Calculated properties

| formula | functional | remark | electron barrier [eV] | hole barrier [eV] |
|---|---|---|---|---|
| YCo$_2$ contact to ZnO(0001) | r2SCAN with HSE06 band edges | this method failed its lab check | 0.12 | 2.38 |
| Y$_5$Ge$_3$ contact to AlGaN$_2$(0001) | r2SCAN with HSE06 band edges | this method failed its lab check | 0.47 | 3.71 |